DFT results

Formula, Case, Theory, Remark, Result
amorphous SiO2 bearing 4.1 OH groups per square nanometer, "C atom (in C2H8NOSi; bonded to 3 H and N; one of 2 alike) of the adsorbed product of the step O-SiH(NMe2)2* + H2O → O-SiH(NMe2)(OH)* + HNMe2 (earlier: SiH(NMe2)3 binds at O-H and loses NMe2 as HNMe2), at a coverage of 0.69/nm²", r2SCAN ΔSCF on r2SCAN+rVV10 geometries, "its lab check passed, but had no case like this; one small patch, and a learned potential made the glass; the surface is metastable, as it has a lower form; the product may have lower forms", C 1s core-electron binding energy (CEBE) from the adsorbate-free substrate's vacuum level on a scale anchored to one measured line 291.32 eV
clean (110) surface of molybdenum, "C atom (in C4H10Ga; bonded to 3 H and C; C-C 1.53 Å) of reacted GaEt3 (split into C4H10Ga (on Mo) and C2H5 (on Mo)), at a coverage of 0.89/nm²", PBEsol ΔSCF on r2SCAN+rVV10 geometries, "its lab check passed, but had no case like this; other products may be lower; a charge-transfer final state, so the main line may lie higher", Fermi-referenced C 1s XPS binding energy calibrated to a single measured peak 284.68 eV
clean (0001) surface of ruthenium, "C atom (in C3NiO3; bonded to O and Ni, and to Ru of the surface; one of 2 alike) of the adsorbed product of the step Ni(CO)4 → Ni(CO)3* + CO*, at a coverage of 0.99/nm²", PBEsol ΔSCF on r2SCAN+rVV10 geometries, "its lab check passed, but had no case like this; the product may have lower forms", Fermi-referenced C 1s XPS binding energy calibrated to a single measured peak 285.71 eV